Calculated properties

RPBE on r2SCAN geometries predicts that Au hopping between interstitial positions in titanium silicon carbide (Ti3SiC2) (P6_3/mmc, #194) (remark: not checked against measurements) has a barrier to migration parallel to the (001) plane of 0.09 eV, an upper bound on the barrier to 3D long-range migration, Em of 9.60 eV and a solution energy at the highest saddle point, relative to bulk Au of 1.50 eV.
PBEsol on r2SCAN geometries gives Os diffusion by exchange with a vacancy in AlSc (Pm-3m, #221) (on Al's site, paired with a vacancy of Al) (remark: not checked against measurements; activation energies built on it missed their lab check) an activation energy for migration in three dimensions of 2.88 eV and a maximum saddle-point energy of the dopant-moving jumps, with the lowest dopant–vacancy pair as zero of 2.88 eV.
optB86b-vdW on r2SCAN geometries gives In hopping between interstitial positions in titanium nitride (TiN) (Fm-3m, #225) (remark: not checked against measurements) an activation energy for migration in three dimensions of 1.41 eV, a solution energy at the highest saddle point, relative to bulk In of 15.78 eV, a relative energy of the true interstitial configuration, referenced to the most stable configuration with the atom on a host site of 1.02 eV and an interstitial migration energy Em along a path that never takes a substitutional site of 0.38 eV.
RPBE predicts that diffusion of the pair of substitutional Co and a vacancy on Ru sites along the Σ3 (111)[1-10] symmetric tilt grain boundary in CsCl-type RuAl (remark: not checked against measurements) has a migration barrier along [1-10] of 2.12 eV, a migration barrier along [11-2] of 2.12 eV, a minimum migration barrier over directions, relative to the bulk value of 0.09 eV and a migration barrier in the easiest direction minus the bulk's, plus the segregation energy of -0.69 eV.
r2SCAN gives Sn diffusion by exchange with a vacancy in hafnium (Hf) (P6_3/mmc, #194) (on Hf's site, paired with a vacancy of Hf) (remark: not checked against measurements) a barrier to migration parallel to the (001) plane of 1.05 eV, an upper bound on the barrier to 3D long-range migration, Em of 1.21 eV, a maximum saddle-point energy of the dopant-moving jumps, with the lowest dopant–vacancy pair as zero of 0.90 eV and a vacancy–solute binding energy, positive for attraction of 0.18 eV.
PBEsol on r2SCAN geometries gives Mo hopping between interstitial positions in Ta4N5 (I4/m, #87) (remark: not checked against measurements) an activation energy for migration in three dimensions of 5.34 eV and a solution energy at the highest saddle point, relative to bulk Mo of 7.01 eV.
PBEsol on r2SCAN geometries gives Be migration by the interstitial mechanism in Nb (Im-3m) (remark: not checked against measurements; activation energies built on it missed their lab check) an activation energy for migration in three dimensions of 0.25 eV.
r2SCAN gives Re diffusion by exchange with a vacancy in Nb4N3 (I4/mmm, #139) (on Nb's site, paired with a vacancy of Nb) (remark: not checked against measurements; activation energies built on it missed their lab check) a barrier to migration parallel to the (001) plane of 3.75 eV, an upper bound on the barrier to 3D long-range migration, Em of 4.75 eV and a maximum saddle-point energy of the dopant-moving jumps, with the lowest dopant–vacancy pair as zero of 3.75 eV.